Computed values

SevenNet-0 (machine-learned potential) gives Fe1 O6 Sn2 Ta1 (space group P4/mmm) (remark: not the ground state) a volume of 13 Å³/atom.
DFT-LDA gives O8 Si3 Sn1 (space group C2) (under 10 GPa pressure) a calculated smallest direct gap of 3.074 eV.